Computed values

wurtzite AlN (P6_3mc), Si_Al–v_N pair, ground-state configuration in each charge state
functional: DD-r2SCAN
remark: not checked against measurements
lowest principal value of the elastic dipole (positive if it expands the crystal) (charge 0): -10.8 eV
middle principal value of the elastic dipole (positive if it expands the crystal) (charge 0): -10.8 eV
highest principal value of the elastic dipole (positive if it expands the crystal) (charge 0): 10.1 eV

β-Si3N4(0001) with 6.0 NH2 and 6.0 NH per nm², reaction N-WCl4* + NH3 → N-WCl3(NH2)* + HCl (co-reactant's ligand exchange; following N-H* + WCl5 → N-WCl4* + HCl; the grafted W is bonded to one N of the surface; one surface proton has also moved), 1.50 nm² cell
functional: transition-state theory on ωB97M-V//r2SCAN+rVV10
remark: r2SCAN+rVV10 missed its lab check on barriers; the products lie above the transition state
log10 of the rate constant of crossing the barrier in s⁻¹ (from the adsorbed state, 400 °C): 2.7

bixbyite In2O3, Mg_In, In(C2) site, q = -1, without phonon-carrier scattering, n_def = 1e20 cm⁻³
functional: HSE06 (partly with r2SCAN force constants) + T-matrix and Boltzmann transport
remark: the same calculation in r2SCAN missed its lab check on dopants that give free carriers; the defect's scattering is probably a little low
lattice thermal conductivity at 300 K (free paths limited by boundaries to 20 nm): 3.62 W/(m K)
lattice thermal conductivity at 300 K (free paths limited by boundaries to 100 nm): 5.95 W/(m K)
lattice thermal conductivity at 300 K (free paths limited by boundaries to 1000 nm): 9.84 W/(m K)

the gas-phase reaction SiFCl3 → SiCl3 + F
functional: a collision-limit estimate on CCSD(T)//PBE0-D3(BJ)
remark: not checked against measurements
log10 of an upper bound on the high-pressure rate constant in s⁻¹ (200 °C): -53.6
log10 of an upper bound on the high-pressure rate constant in s⁻¹ (300 °C): -41.2
log10 of an upper bound on the high-pressure rate constant in s⁻¹ (400 °C): -32.4

gas-phase ligand-exchange reaction InCl3 + Zn(C2H5)2 → In(C2H5)Cl2 + Zn(C2H5)Cl
functional: collision theory for hard spheres 5 Å across
remark: not checked against measurements; no saddle was found, and the real rate may be far lower
log10 of an upper bound on the rate constant in cm³ molecule⁻¹ s⁻¹ (100 °C, high-pressure limit): -9.6
log10 of an upper bound on the rate constant in cm³ molecule⁻¹ s⁻¹ (200 °C, high-pressure limit): -9.6
log10 of an upper bound on the rate constant in cm³ molecule⁻¹ s⁻¹ (300 °C, high-pressure limit): -9.5
log10 of an upper bound on the rate constant in cm³ molecule⁻¹ s⁻¹ (400 °C, high-pressure limit): -9.5

dissociative electron capture by gaseous RuO2Br to give RuO2⁻ and atomic bromine
functional: ωB97M-V//ωB97X-D3(BJ)
remark: not checked against measurements; unsure, as CCSD(T) disagrees
thermochemical threshold energy at 0 K: 0.19 eV

the 180° domain wall on (21-30) in wurtzite ZnSe, an IDB* with a kink every 2½ cells, whose step moves those kinks, at -3% biaxial strain across the polar axis
functional: r2SCAN+rVV10
mean bond length of Zn (inside a domain): 2.412 Å
mean bond length of Zn (at the wall): 2.406 Å
mean bond length of Zn (at the moving wall's transition state): 2.401 Å

hexagonal La2O3 (P-3m1), P_O, 2d site (4 La, 3 O neighbours, ⟨d⟩ = 2.60 Å)
functional: r2SCAN with HSE06 band edges
remark: r2SCAN misplaces the host's 4f levels; an unsure finite-size correction; the host's gap may be too narrow; this method missed its lab check
transition level above valence band (+5/-1): 2.94 eV
transition level below conduction band (+5/-1): 2.35 eV

ScAl7N8 (Cm), Fe_Sc, ordered alloy, elemental reference states for all atomic chemical potentials
functional: r2SCAN with HSE06 band edges
remark: not checked against measurements
formation energy with Fermi level in mid gap: 3.32 eV
most stable charge with Fermi level in mid gap: 0.00 e

cubic Y2O3, v_O–v_O pair, charge -1, spin 1/2, about C2 symmetry, nucleus: O with 4 Y at 2.24 to 2.29 Å, 4.29 Å from the atom with the most spin, mean of 2 alike
functional: HSE06
principal ¹⁷O hyperfine value (smallest in size): -7.07 MHz
principal ¹⁷O hyperfine value (middle in size): -7.21 MHz
principal ¹⁷O hyperfine value (largest in size): -11.9 MHz
core-polarization part of the isotropic ¹⁷O hyperfine coupling: 0.99 MHz

gaseous CClBr3⁻, doublet, anion of: tribromochloromethane
functional: ωB97X-D3(BJ)
lowest Hirshfeld spin population on one Br atom: 0.07
highest Hirshfeld spin population on one Br atom: 0.34

surface reaction CH3OH_ads → CH2OH_ads + H_ads on Mo(110) with 7.1 × 10¹⁴ cm⁻² of preadsorbed F, lateral cell area: 1.12 nm²
functional: optB88-vdW//rev-vdW-DF2
remark: the same calculation in rev-vdW-DF2 missed its lab check on clean surfaces' barriers; the barrier may be too high, as the path starts above the reactants' lowest state; the layer rearranges into a higher form than its reference, and a lower one may exist; any barrier to entering the layer is left out
energy of the transition state relative to the gas-phase reactant: 0.16 eV

polar orthorhombic (Pca21) Hf0.5Zr0.5O2 with Y on 3.12% of the cation sites and H on 1.56% of the anion sites, stress-free, one quasi-random Zr16Hf15YO63H cell, single domain, axis 1 the long one and 3 along the polarization as counted from fluorite
functional: LDA
remark: not checked against measurements
elastic constant C11: 408 GPa
elastic constant C22: 401 GPa
elastic constant C33: 384 GPa
elastic constant C23: 136 GPa
elastic constant C13: 132 GPa
elastic constant C12: 167 GPa

amorphous Si40C44H60 (SiC:H, [H] = 42 at.%), reaction Si-CH3 + H2O → Si-OH + CH4 of one molecule with one Si-CH3 bond, at one 1.89 Å bond picked for a low product, with the attacked Si bonded to 3 C and 1 Si, and the leaving C to 3 H and 1 Si at angles of 107°, 107° and 119° to the bond
functional: r2SCAN on r2SCAN+rVV10 geometries
remark: barely checked against measurements; the glass is a bond-switching model; probably about 0.2 eV too low, to judge by coupled cluster on molecules
transition-state energy (relative to the free gas and the empty glass): 2.08 eV
activation barrier (from the molecule's lowest state beside the bond): 1.42 eV

gaseous YO, name: yttrium monoxide
functional: ωB97X-D3(BJ)
zero-point energy: 0.056 eV
harmonic wavenumber: 900 cm-1

gaseous BH2(SMe), name: (methanethiolato)borane
functional: ωB97M-V//ωB97X-D3(BJ)
change in the cation's energy on relaxing from the neutral's geometry: -0.38 eV